formula  space group  system  method  biaxial modulus (at small strain) [GPa]
Ge  Fd-3m, No. 227  isotropic in-plane tensile strain, (100) orientation, out-of-plane lattice spacing optimized  DFT (r2SCAN)  138